DFT results

(110)-oriented cubic CuPdScSn surface in F-43m, #216, 6.8 Å film | HSEsol | DOS within ~0.2 eV of EF 0.537 states/eV per atom
orthorhombic BrO₄Rb in Pnma, #62, neutral missing Br atom, 48-atom cell, from the pure elements | vdW-DF-C09 (remark: doubtful: it includes the strain energy of another functional's geometry) | defect formation enthalpy ΔHf -0.47 eV
cubic PtSnTi₆ in Pm-3, #200 | PBEsol | DOS within ~0.4 eV of EF 1.167 states/eV per atom
F₄O₂Rb₂Te, (110)-oriented slab, about 10 Å thick ({10-10} on the underlying hexagonal axes), with K for the outermost Rb | PBEsol | CBM depth below vacuum 3.03 eV
monoclinic Br₄I₂K₂Ti in C2/m, #12, Nb substitutional on Ti, 1 in 4 | PBEsol | M_tot per cell 1 μ_B | highest spin magnetic moment among all atomic sites 0.526 μ_B
monoclinic Bi₂O₄Sr in C2/m, #12, Zr substitutional on Bi (site 2 of 2), 1 in 8 | DD-r2SCANH (remark: doubtful) | theoretical width of the largest electronic gap close to EF 2.149 eV
cubic Cu₃NPd in Pm-3m, #221, B substitutional on N, 1 in 7 | r²SCAN | substitution energy E_sub 0.12 eV
triclinic Cl₂CuGaI₂ in P1, #1, neutral missing I atom (site 2 of 2), 36-atom cell | HSE06 | theoretical width of the largest electronic gap close to EF 1.637 eV | theoretical E_LUMO − E_HOMO 1.637 eV | M_tot per cell 1 μ_B | highest spin magnetic moment among all atomic sites 0.324 μ_B